Computed values

crystal; space group; theory; remark; average electron effective mass [m₀]
NbV3O10; Pm; OFR2; -; 2.70
PbCu2SiSe2Te2; C2; r²SCAN; -; 0.30
Rb3WO3F3; R3; TASK; -; 5.27
NaK2F3; I4/mmm; r²SCAN; -; 0.56
Cd2Pb2SeTe3; P3m1; r²SCAN; doubtful; 0.57
Na2ScInI4Br2; P-1; r2SCAN-L; doubtful; 1.23
TiMnRhSi; F-43m; HSE; -; 0.53
GaAl3AsP2Sb; Amm2; r²SCAN; -; 0.14